{"formula": "Ta6CN2", "sg": "P312, trigonal", "case": "neutral C antisite on the N site (CN) (site 1 of 2), 27-atom host supercell, chemical potentials taken from the elemental phases", "xc": "PET-OMAD-S (machine-learned potential)", "defect formation enthalpy ΔHf [eV]": 1.26}
{"formula": "FeB-type HfSi", "sg": "Pnma", "case": "neutral Hf vacancy, 32-atom cell, Si-rich", "xc": "SevenNet-0 (machine-learned potential)", "defect formation enthalpy ΔHf [eV]": 1.47}
{"formula": "KLiHfN2", "sg": "Pmm2, orthorhombic", "case": "neutral Hf-site vacancy (VHf), 30-atom host supercell, chemical potentials taken from the elemental phases", "xc": "PET-OMat-S (machine-learned potential)", "defect formation enthalpy ΔHf [eV]": 10.18}
{"formula": "InGaAl2N4", "sg": "I-4", "case": "neutral Ga vacancy, 40-atom cell, from the pure elements", "xc": "r2SCAN+D3(BJ)", "defect formation enthalpy ΔHf [eV]": 7.52}
{"formula": "cubic lanthanum oxide", "case": "neutral O-site vacancy (VO), La-rich environment, 40 atoms per supercell", "xc": "DFT-r2SCAN", "defect formation enthalpy ΔHf [eV]": 0.52}
{"formula": "M'-yttrium tantalate", "case": "neutral interstitial H atom (H_i), 24-atom host supercell, chemical potentials taken from the elemental phases", "xc": "DFT-PBE", "defect formation enthalpy ΔHf [eV]": 2.24}
{"formula": "iron trigallide", "sg": "P4_2/mnm, tetragonal", "case": "neutral Fe-site vacancy (VFe), Ga-rich environment, 32 atoms per supercell", "xc": "MACE-MPA-0+D3(BJ) (machine-learned potential)", "defect formation enthalpy ΔHf [eV]": 0.69}
{"formula": "zinc-blende scandium nitride", "case": "neutral interstitial Li atom (Li_i), N-rich environment, 32 atoms per supercell", "xc": "DFT-PBEsol", "defect formation enthalpy ΔHf [eV]": 0.24}
{"formula": "Mg3CdF8", "sg": "P2/m", "case": "neutral F vacancy (site 4 of 4), 24-atom cell, from the pure elements", "xc": "SevenNet-0 (machine-learned potential)", "defect formation enthalpy ΔHf [eV]": 4.83}
{"formula": "TaNb5As6", "sg": "P-6m2, hexagonal", "case": "neutral As-site vacancy (VAs) (site 3 of 3), 36-atom host supercell, chemical potentials taken from the elemental phases", "xc": "DFT-PBEsol", "defect formation enthalpy ΔHf [eV]": 4.14}
{"formula": "SnO2", "sg": "Pbca", "case": "neutral O vacancy (site 2 of 2), 48-atom cell, Sn-rich", "xc": "DFT-PBEsol", "defect formation enthalpy ΔHf [eV]": 1.26}
{"formula": "Bi2Sb2SeTe5", "case": "neutral Bi vacancy (next to 1 Se and 5 Te) in a sheet, 20-atom cell, from the pure elements", "xc": "DFT-PBEsol", "remark": "doubtful", "defect formation enthalpy ΔHf [eV]": 1.94}
{"formula": "ferroelectric lithium tantalate", "case": "neutral Li antisite on the Ta site (LiTa), 40-atom host supercell, chemical potentials taken from the elemental phases", "xc": "DFT-PBEsol", "defect formation enthalpy ΔHf [eV]": 13.74}
{"formula": "Ga4AsSb3", "sg": "R3m, rhombohedral", "case": "neutral Ga-site vacancy (VGa) (site 3 of 4), 32-atom host supercell, chemical potentials taken from the elemental phases", "xc": "DFT-PBEsol", "defect formation enthalpy ΔHf [eV]": 1.83}
{"formula": "VGe3", "sg": "Pm-3n, cubic", "case": "neutral Ge-site vacancy (v_Ge), Ge-rich environment, 32 atoms per supercell", "xc": "PET-OMat-S (machine-learned potential)", "defect formation enthalpy ΔHf [eV]": -0.24}
{"formula": "WMoSeTe3", "sg": "P3m1", "case": "neutral Te vacancy (site 2 of 3), 24-atom cell, from the pure elements", "xc": "PET-MAD-S 1.6 (machine-learned potential)", "remark": "doubtful: it includes the strain energy of another functional's geometry", "defect formation enthalpy ΔHf [eV]": 2.32}